First-principles data

compound & system & theory & remark & result \\
\hline
bare m-ZrO2(-111) surface & surface O atom (bonded to 2 Zr, and to Ge of the adsorbate; 0.1 Å above the adsorbate-free surface's top heavy atom) beside reacted GeCl4 (split into Cl3Ge (on O and Zr) and Cl (on Zr)), adsorbed at a surface density of 0.75 × 10¹⁴ per cm² & r2SCAN ΔSCF on r2SCAN+rVV10 geometries & its lab check passed, but had no case like this; other products may be lower & O 1s BE (vs. E_vac of the adsorbate-free surface, one-point calibration to experiment) 536.52 eV; E_B(O 1s) − E_B(substrate O 1s) 1.37 eV; initial-state contribution to the O 1s core-level shift relative to the substrate peak 0.93 eV; ΔBE_final(O 1s) vs. substrate peak 0.44 eV \\
fluorinated monoclinic HfO2(001), with 7.6 bridging F per nm² & surface O atom (bonded to 2 Hf, and to Zn of the adsorbate; 0.3 Å below the adsorbate-free surface's top heavy atom) beside intact adsorbed ZnEt2, coverage 0.95 per nm² & HSE06 ΔSCF on r2SCAN+rVV10 geometries & its lab check passed, but had no case like this; one of several forms of this termination; the surface is metastable, as it has a lower form & O 1s BE (vs. E_vac of the adsorbate-free surface, one-point calibration to experiment) 535.92 eV; E_B(O 1s) − E_B(substrate O 1s) -0.56 eV \\
hydroxylated wz-ZnO(0001) (5.6 μ-OH nm⁻²) & surface O atom (bonded to Zn, and to Si of the adsorbate; 0.1 Å above the adsorbate-free surface's top heavy atom) beside the adsorbed product of the step O-H* + SiH(NMe2)3 → O-SiH(NMe2)2* + HNMe2, adsorbed at a surface density of 0.92 × 10¹⁴ per cm² & r2SCAN ΔSCF on r2SCAN+rVV10 geometries & its lab check passed, but had no case like this; the slab has an unscreened polarization field; the slab's own field lowers the top's lines by roughly 0.2 eV against the substrate's; the product may have lower forms & O 1s BE (vs. E_vac of the adsorbate-free surface, one-point calibration to experiment) 533.76 eV; E_B(O 1s) − E_B(substrate O 1s) 0.48 eV; initial-state contribution to the O 1s core-level shift relative to the substrate peak -0.07 eV \\
pristine Mo(110) & O atom (bonded to C, and to Mo of the surface) of intact adsorbed Cr(CO)6, adsorbed at a surface density of 0.89 × 10¹⁴ per cm² & PBEsol ΔSCF on r2SCAN+rVV10 geometries & its lab check passed, but had no case like this & O 1s BE (vs. E_F, one-point calibration to experiment) 530.72 eV \\
hydroxylated α-cristobalite SiO2(101) (single silanols, 4.9 OH/nm²) & O atom (in C4H13N2O3Si; bonded to 2 O) of the adsorbed product of the step O-SiH(NMe2)2* + O3 → O-SiH(NMe2)(NMeCH2-OOOH)* (earlier: SiH(NMe2)3 binds at O-H and loses NMe2 as HNMe2), adsorbed at a surface density of 0.61 × 10¹⁴ per cm² & PBEsol ΔSCF on r2SCAN+rVV10 geometries & its lab check passed, but had no case like this; the product may have lower forms; less sure, as electrons probably drifted into a level that the hole pulls down & O 1s BE (vs. E_vac of the adsorbate-free surface, one-point calibration to experiment) 540.49 eV; E_B(O 1s) − E_B(substrate O 1s) 2.55 eV \\
α-Al2O3 (0001) (hydroxylated, bridging OH: 15.3 nm⁻²) & surface O atom (bonded to 2 Al, and to Al of the adsorbate; accepting an H bond from O; level with the adsorbate-free surface's top heavy atom) beside the adsorbed product of the step O-AlMe2* + H2O2 → O-AlMe(OMe)* + H2O (earlier: AlMe3 monomer binds at O-H and loses Me as CH4), adsorbed at a surface density of 0.73 × 10¹⁴ per cm² & r2SCAN ΔSCF on r2SCAN+rVV10 geometries & its lab check passed, but had no case like this; the product may have lower forms & O 1s BE (vs. E_vac of the adsorbate-free surface, one-point calibration to experiment) 534.12 eV; E_B(O 1s) − E_B(substrate O 1s) -0.12 eV; initial-state contribution to the O 1s core-level shift relative to the substrate peak -0.45 eV; ΔBE_final(O 1s) vs. substrate peak 0.33 eV \\